DFT results

antipolar Pbca Hf0.5Zr0.5O2 co-doped with 3.12% Al and 3.12% Gd on the cation sublattice and charge-compensated by 1.56% vacancies on the O sublattice, zero external stress, random alloy modelled by one Hf15Zr15AlGdO63 SQS; r2SCAN+rVV10; effective coordination number (ECN) of Gd: 6.9; average bond length lav of Gd: 2.303 Å; effective coordination number (ECN) of O: 3.4; average bond length lav of O: 2.129 Å